DFT results

Crystal	Method	Remark	Areal resistance [fΩ m²]	Mean reflection coefficient for electrons [%]	Areal Landauer conductance [×10¹⁵ S/m²]
the Σ97 (978)[11-2] symmetric tilt grain boundary in bcc Ta	r²SCAN + Landauer transport	this method missed its lab check; may depend on the cell's size; may not be converged	0.894	60.5	0.6771